monoclinic H3PO4 (Cm) by r2SCAN+D4 (remark: doubtful) => mh* (harmonic average over directions) 3.138 m_e
Bi3O4I (P4/mmm) by vdW-DF3-opt2 => mh* (harmonic average over directions) 2.786 m_e, arithmetic mean of the Voigt and Reuss shear moduli 35.13 GPa, E_VRH 89.51 GPa, single-crystal elastic constant C11 139.7 GPa, single-crystal elastic constant C12 75.46 GPa
C16H4Cl4P4 (P-1) by DFT (r2SCAN) => mh* (harmonic average over directions) 2.078 m_e
TiO2(B), +6.75% shear strain between [001] and [010] by DFT (r2SCAN) (remark: doubtful) => mh* (harmonic average over directions) 3.732 m_e [measured: unstrained TiO2 (anatase, I41/amd): hole mass 0.8 m_e (298 K)]
Mg4Zn3O7 (R-3m), -3% biaxial strain in the (0001) plane by DFT (r2SCAN) => mh* (harmonic average over directions) 1.204 m_e, strain energy Es 22.41 meV per atom, average in-plane stress (tensile positive) -13.06 GPa
monoclinic Mg3P2 (C2/m) by DFT (r2SCAN) => mh* (harmonic average over directions) 0.500 m_e
rhombohedral La2PbI2 (R-3m), +1% biaxial strain in the (001) plane by HLE17 (remark: doubtful) => mh* (harmonic average over directions) 2.005 m_e
tetragonal SrYF5 (P4/mmm) by DFT (LDA) => mh* (harmonic average over directions) 2.507 m_e
trigonal AlAgMo2O8 (P-3m1), on the lattice of ScAgMo2O8 by hybrid DFT (HSE06) (remark: doubtful) => mh* (harmonic average over directions) 3.592 m_e
trigonal Ca2AsI (P3m1), +3.38% shear strain between [0001] and [1-100] by PBEsol+D3(BJ)+SOC (remark: doubtful) => mh* (harmonic average over directions) 0.963 m_e
tetragonal SrCaW2O8 (I-4) by GAM => mh* (harmonic average over directions) 2.666 m_e
Rb2GeBr3Cl2I (P1) by DFT (r2SCAN) => mh* (harmonic average over directions) 0.871 m_e, median energy of optical excitations 6.823 eV
chalcopyrite MgSiN2 (I-42d), +2.4% biaxial strain in the (001) plane, other dimensions held by DFT (PBEsol) (remark: doubtful) => mh* (harmonic average over directions) 1.407 m_e
ilmenite-type ZnGeO3 (R-3), +0.75% shear strain between [0001] and [1-100] by hybrid DFT (HSE06) (remark: doubtful) => mh* (harmonic average over directions) 2.067 m_e
Na2InAlS4 (I-4) by DFT (r2SCAN) => mh* (harmonic average over directions) 0.811 m_e, arithmetic mean of the Voigt and Reuss shear moduli 12.05 GPa, E_VRH 32.41 GPa, single-crystal elastic constant C11 72.35 GPa, single-crystal elastic constant C12 28.78 GPa
monoclinic C4H6N6O3 (C2/c) by HSE06+D3(BJ) (remark: doubtful) => mh* (harmonic average over directions) 4.799 m_e